Simulation summary

formula  symmetry  system  theory  result
TiAlAs  Fdd2  +1.2% (001) biaxial strain  PET-MAD-S 1.6 (machine-learned potential)  strain energy 3.997 meV/atom; average in-plane stress (tensile positive) 3.300 GPa
NaAgO  I4/mmm  uniaxially strained by +1% along [001]  PET-MAD-S 1.6 (machine-learned potential)  strain energy 0.409 meV/atom; stress along the uniaxial loading direction (positive for tension) 0.760 GPa
high-temperature clinoenstatite (MgSiO3)  C2/c  -1.5% biaxial strain in the (001) plane  PBE  strain energy 3.122 meV/atom; average in-plane stress (tensile positive) -2.801 GPa
ordered Hg<sub>0.5</sub>Zn<sub>0.5</sub>S  Cm  +1.5% (010) biaxial strain  SevenNet-l3i5 (machine-learned potential)  strain energy 2.833 meV/atom; average in-plane stress (tensile positive) 1.295 GPa